DFT results

We ran r2SCAN+rVV10 on BaSrSb (space group P4/nmm) and found that its occupation n_5p per Ba atom is 6.0, its DOS-weighted average of E − EF over occupied Ba 5p states is -14.42 eV, its occupation n_5s per Sb atom is 1.8, its DOS-weighted average of E − EF over occupied Sb 5s states is -8.92 eV, its occupation n_5p per Sb atom is 4.9 and its DOS-weighted average of E − EF over occupied Sb 5p states is -2.14 eV. We ran r2SCAN on NaSr2TeO6 (space group P2_1/c) and found that its occupation n_5s per Te atom is 0.6, its DOS-weighted average of E − EF over occupied Te 5s states is -8.47 eV, its occupation n_5p per Te atom is 1.2, its DOS-weighted average of E − EF over occupied Te 5p states is -4.63 eV, its occupation n_2p per O atom is 5.1 and its DOS-weighted average of E − EF over occupied O 2p states is -1.78 eV. When quadruple perovskite CaCu3Fe4O12 (space group Im-3) is calculated with r2SCAN+U, the occupation n_3d per Cu atom is 9.1, the DOS-weighted average of E − EF over occupied Cu 3d states is -4.27 eV, the occupation n_3d per Fe atom is 5.6, the DOS-weighted average of E − EF over occupied Fe 3d states is -5.97 eV, the occupation n_2p per O atom is 5.1 and the DOS-weighted average of E − EF over occupied O 2p states is -3.24 eV. We ran r2SCAN on La5Cu2Zn5 (space group C2/m) and found that its occupation n_3d per Zn atom is 9.9 and its DOS-weighted average of E − EF over occupied Zn 3d states is -7.32 eV.